DFT results

We ran HSE06 with spin–orbit coupling on an In₀.₉₃₇₅Ga₀.₀₆₂₅As₀.₈₁₂₅P₀.₁₈₇₅/InP heterostructure, strained to InP (001) and found that its electron barrier from In₀.₉₃₇₅Ga₀.₀₆₂₅As₀.₈₁₂₅P₀.₁₈₇₅ into InP is 0.382 eV, its hole barrier from In₀.₉₃₇₅Ga₀.₀₆₂₅As₀.₈₁₂₅P₀.₁₈₇₅ into InP is 0.478 eV, its calculated band gap of In₀.₉₃₇₅Ga₀.₀₆₂₅As₀.₈₁₂₅P₀.₁₈₇₅ is 0.523 eV and its calculated band gap of InP is 1.384 eV.

We ran HSE06 on interstitial hydrogen segregated at the WSi₂(110)/Si(111) interface (areal density 1.95 × 10¹⁴ cm⁻²) (remark: another sort of site lies lower; a nearly equal site gives another shift; a lone dopant may differ; an idealized interface; the same calculation in r2SCAN failed its lab check) and found that its electron barrier height is 0.22 eV and its hole barrier height is 0.94 eV.